DFT results

O at the 52.2° Σ75 (3 $\bar{4}$ 0)/(2 $\bar{1}$1 10) asymmetric GB in bcc Mo, lowest-energy configuration found, 2.69 solute atoms/nm²
functional: LAK + Landauer transport
remark: the same calculation in r2SCAN missed its lab check on pure metals' clean boundaries; the solute changed the boundary's structure
specific resistance added to the clean boundary's: 0.123 fΩ m²
specific resistance: 1.12 fΩ m²
mean electron reflection probability (incident from the (3 -4 0) grain): 56.4 %
mean electron reflection probability (incident from the (2 -11 10) grain): 55.7 %
Landauer conductance per area: 0.4994 ×10¹⁵ S/m²

C-decorated Σ5 (210)[001] symmetric tilt GB in face-centred cubic Ir, interstitial solute, N/A = 3.03 nm⁻²
functional: LAK + Landauer transport
remark: the same calculation in r2SCAN missed its lab check on pure metals' clean boundaries; may not be converged
specific resistance added to the clean boundary's: 0.033 fΩ m²
specific resistance: 0.518 fΩ m²
mean electron reflection probability: 51.1 %
Landauer conductance per area: 0.9868 ×10¹⁵ S/m²

C interstitial at the asymmetric 22° (10 $\bar{9}$ $\bar{1}$ 7)/(5 $\bar{1}$1 6 7) grain boundary in hcp Ru, stability rank 31 (of 101 sites, from the most stable down) by ML interatomic potential, 0.84 solute atoms per nm² of area
functional: LAK + Landauer transport
remark: the same calculation in r2SCAN missed its lab check on pure metals' clean boundaries; the solute changed the boundary's structure
specific resistance added to the clean boundary's: -0.013 fΩ m²
specific resistance: 0.651 fΩ m²
mean electron reflection probability (incident from the (10 -9 -1 7) grain): 50.3 %
mean electron reflection probability (incident from the (5 -11 6 7) grain): 51.5 %
Landauer conductance per area: 0.7821 ×10¹⁵ S/m²

interstitially B-doped Σ5 (210)[001] symmetric tilt GB in CsCl-type RuAl, solute coverage 2.51 atoms/nm²
functional: PBEsol + Landauer transport
remark: the same calculation in r2SCAN missed its lab check on pure metals' clean boundaries; the solute changed the boundary's structure; may not be converged
specific resistance added to the clean boundary's: -0.18 fΩ m²
specific resistance: 1.52 fΩ m²
mean electron reflection probability: 67.1 %
Landauer conductance per area: 0.4408 ×10¹⁵ S/m²

Ag solute at the fcc Cu Σ3 (112)[1$\bar{1}$0] STGB, dopant on Cu site, 3.19 dopant atoms/nm²
functional: LAK + Landauer transport
remark: the same calculation in r2SCAN missed its lab check on pure metals' clean boundaries; may not be converged
specific resistance added to the clean boundary's: 0.043 fΩ m²
specific resistance: 0.152 fΩ m²
mean electron reflection probability: 14.6 %
Landauer conductance per area: 0.9611 ×10¹⁵ S/m²

chlorine at the symmetric [$\bar{1}$11] tilt boundary Σ7 (321) of fcc rhodium, dopant on Rh site, 1.23 dopant atoms/nm²
functional: LAK + Landauer transport
remark: the same calculation in r2SCAN missed its lab check on pure metals' clean boundaries; may not be converged
specific resistance added to the clean boundary's: 0.022 fΩ m²
specific resistance: 0.516 fΩ m²
mean electron reflection probability: 54.6 %
Landauer conductance per area: 1.057 ×10¹⁵ S/m²

P substituting for Ni at the Σ3 (112)[1-10] symmetric tilt grain boundary in CsCl-type NiAl, 1.24 solute atoms per nm²
functional: PBEsol + Landauer transport
remark: the same calculation in r2SCAN missed its lab check on pure metals' clean boundaries; may not be converged
specific resistance added to the clean boundary's: 0.18 fΩ m²
specific resistance: 0.461 fΩ m²
mean electron reflection probability: 32.6 %
Landauer conductance per area: 0.7081 ×10¹⁵ S/m²